Calculated properties

Crystal, Space group, Case, Functional, Remark, Result
InS, Pbca, "temperature: 600, bands: hse06, carriers: holes, doping: 19", "strained cells' levels (r2SCAN, without spin-orbit coupling)", -, holes' deformation potential 1.5 eV
NbRbS₂, No. 194, -, r2SCAN+rVV10, -, "hole mass in the heaviest direction 0.60 mₑ; holes' distance to the next band at their edge 0.76 eV; holes' least distance to the next band, among the states near their edge 0.54 eV; distance from the holes' edge to the other spin's 0.00 eV"
In₇O₁₂Sn, No. 148, -, r2SCAN meta-GGA, -, bulk modulus 162 GPa
LiIr2SnGe2, P63/mmc, -, r2SCAN meta-GGA, -, shear modulus 63 GPa; Young's modulus 166 GPa
chalcopyrite Sb₂SiZn, -, carriers: electrons, "PBEsol, with HSE06's band energies", not converged, "electron mobility from full matrix elements, along the best axis 1000 cm²/(V s); electron mobility in the basal plane, where the crystal is tetragonal, trigonal or hexagonal 960 cm²/(V s); electron mobility along c, where the crystal is tetragonal, trigonal or hexagonal 1000 cm²/(V s); weighted electron mobility, the mobility times the density-of-states mass to the power 3/2 620 cm²/(V s); momentum relaxation time of electrons 160 fs"
B₂IrLu₂, No. 127, -, r2SCAN meta-GGA, -, net moment 0.00 μB per atom
K₃O, No. 193, spin-orbit: if heavy, r2SCAN meta-GGA, -, "resistivity at 300 K of a square wire 8 nm wide in r2SCAN, with any correction for spin-orbit coupling 59.4 μΩ cm"
LiN₂W, No. 194, -, r2SCAN meta-GGA, -, density 9.46 g/cm³; energy above competing phases 108 meV/atom; cohesive energy 5.47 eV/atom; states at Fermi level 0.44 per eV per atom
Ni6Be5Zn3, P4/mmm, -, "phonons alone in PBEsol, at 300 K", -, mean free path of electrons at 300 K 17.8 nm
KMg₄O₁₂P₃, No. 58, -, r2SCAN meta-GGA, -, volume 12.0 Å³ per atom
Lu₂O₁₂W₃, No. 32, -, "HSE06, on the structure from r2SCANh", -, electronic permittivity in HSE06 3.05
SbSn, No. 166, -, r2SCAN meta-GGA, -, energy of formation 0.06 eV per atom
Li16Cu32GaGe3Si12, Fmmm, -, r2SCAN meta-GGA, -, computed band gap 0.00 eV
In₆Mg₅, No. 12, -, r2SCAN meta-GGA, -, bulk modulus 45 GPa
I₆LiTa (101̄1) surface, No. 148, -, r2SCAN+rVV10, may be polar, surface energy 0.25 J/m²
NaGaTe2, I4/mcm, -, r2SCAN+rVV10, -, energy of formation -0.71 eV per atom
LaO₆TaTi, No. 182, "temperature: 300, mass of: Ta, mass: 121.8", "Boltzmann equation in PET-MAD, on a structure that the potential relaxed and DFT didn't, with Ta's mass set to 121.8", -, "share of the lattice thermal conductivity that is tunnelling between modes at 300 K by the Boltzmann equation in a learned potential, with one element's mass changed 17.78 %; share of the heat-carrying phonons' scattering that is by four-phonon collisions at 300 K by the Boltzmann equation in a learned potential, with one element's mass changed 14.8 %; free path beyond which half of the heat is carried at 300 K by the Boltzmann equation in a learned potential, with one element's mass changed 13.0 nm; lattice thermal conductivity along a at 300 K by the Boltzmann equation in a learned potential, with one element's mass changed 2.85 W/(m K); lattice thermal conductivity along b at 300 K by the Boltzmann equation in a learned potential, with one element's mass changed 2.85 W/(m K); lattice thermal conductivity along c at 300 K by the Boltzmann equation in a learned potential, with one element's mass changed 2.44 W/(m K)"
LuCuZn2Te4, R3m, -, r2SCAN+rVV10, -, energy of formation -0.73 eV per atom
stannite Ag₂Se₄SiZn, No. 121, temperature: 300, r2SCAN meta-GGA, -, lattice thermal conductivity in its best direction at 300 K by the Boltzmann equation in r2SCAN 0.94 W/(m K); mean lattice thermal conductivity with one isotope of each element at 300 K by the Boltzmann equation in r2SCAN 0.84 W/(m K); share of the heat-carrying phonons' scattering that is by four-phonon collisions at 300 K by the Boltzmann equation in r2SCAN 25.1 %; free path beyond which half of the heat is carried at 300 K by the Boltzmann equation in r2SCAN 5.3 nm; lattice thermal conductivity along a at 300 K by the Boltzmann equation in r2SCAN 0.94 W/(m K); lattice thermal conductivity along b at 300 K by the Boltzmann equation in r2SCAN 0.94 W/(m K)
Al₉DyNi₃, No. 155, -, r2SCAN meta-GGA, 4f moments left out, net moment 0.00 μB per atom
HfN₄TiZn₂, No. 31, -, DD-RSH-CAM with spin-orbit coupling, -, computed band gap 4.19 eV
AsP₂Ru₃Ti₃, No. 143, spin-orbit: if heavy, r2SCAN with the coupling to phonons, -, "Sommerfeld coefficient γ in r2SCAN, with any correction for spin-orbit coupling 67.65 mJ/(mol K²)"
O₄SiTi, No. 65, -, HSE06 hybrid DFT, -, net moment 0.00 μB per atom
O₄Ra₂Si (101̄1) surface, No. 164, -, r2SCAN meta-GGA, perhaps lowered by a distortion, surface energy 0.66 J/m²